| formula | space group | system | method | remark | isotropic ⁶⁹Ga hyperfine coupling a [MHz] | axial ⁶⁹Ga hyperfine coupling b (A∥ = a + 2b) [MHz] |
|---|---|---|---|---|---|---|
| monoclinic Ga2O3 | - | V_{Ga} center, charge 0, spin 1/2, on the Ga site with 4 O at a mean 1.84 Å, about C1 symmetry, nucleus: Ga with 5 O at 1.88 to 2.10 Å, 3.79 Å from the atom with the most spin | DD-PBE0 on HSE06 geometries | this charge is never the stable one; the isotropic part lacks core polarization | -7.46 | 0.72 |
| InGaZnO4 | P2/m, no. 10 | V_{Zn}–Al_{Ga} pair, Ga and Zn ordered in rows, charge -1, spin 1/2, about C1 symmetry, nucleus: Ga with 5 O at 1.87 to 2.15 Å, 1.9 Å from the atom with the most spin | r2SCAN on HSE06 geometries | this charge is never the stable one; the isotropic part lacks core polarization; in a test radical the isotropic part was over 25% off the all-electron value | -96.8 | -1.21 |
| GaN | - | Ti_{i} center, charge +2, spin 1, about C3v symmetry, nucleus: Ga with 4 N at 1.82 to 2.12 Å and 1 Ti at 2.34 Å, 2.34 Å from the atom with the most spin, mean of 3 alike | r2SCAN on HSE06 geometries | the isotropic part lacks core polarization; in a test radical the isotropic part was over 25% off the all-electron value | 56.3 | 8.63 |
| GaAs | - | F_{As} center, charge +1, spin 1/2, about Cs symmetry, nucleus: Ga with 3 As at 2.40 to 2.42 Å, 4.21 Å from the atom with the most spin | PBEsol on HSE06 geometries | this charge is never the stable one; the isotropic part lacks core polarization | 41.1 | 20.3 |